DFT results

The (02-21) surface of Mg13InTe7Se7 (R3) was studied in r2SCAN meta-GGA, where its surface energy per unit area equals 0.50 J m⁻². The (20-21) surface of Ti3GeN2 (P63/mmc) was studied in r2SCAN meta-GGA, where its surface energy per unit area equals 1.68 J m⁻². the (0 0 1) Ga16Ni7S32Se surface (C2/m) was studied in r2SCAN+rVV10, where its surface energy per unit area equals 0.13 J m⁻². the (1 1 0) Co4Cr2O16Sc3V3 surface (P2) was studied in r2SCAN meta-GGA, where its surface energy per unit area equals 1.36 J m⁻². The (100) surface of ZnHPTeO6 (P21) was studied in r2SCAN+rVV10, where its surface energy per unit area equals 0.52 J m⁻². Within r2SCAN meta-GGA, the (10-11) Ge3HfMgO9 surface (R-3) is found to have a surface energy per unit area of 1.60 J m⁻². the (0 1 0) BaCaO4Si surface (Pnma) was studied in r2SCAN meta-GGA, where its surface energy per unit area equals 0.77 J m⁻². the (1 1 0) B8LiMo3 surface (C2/m) was studied in r2SCAN meta-GGA, where its surface energy per unit area equals 1.87 J m⁻². Within r2SCAN meta-GGA, the (01-12) O6ReTa surface (R3) (remark: may be polar) is found to have a surface energy per unit area of 0.90 J m⁻². the (1 0 3) HfO6Sn2 surface (Pmmm) was studied in r2SCAN meta-GGA, where its surface energy per unit area equals 1.47 J m⁻². Within r2SCAN+rVV10, the (21-30) surface of GaWO3(OH)3 (P63) is found to have a surface energy per unit area of 0.79 J m⁻². The (103) surface of ZnFeCr4O8 (F-43m) was studied in r2SCAN meta-GGA (remark: may be polar), where its surface energy per unit area equals 1.79 J m⁻².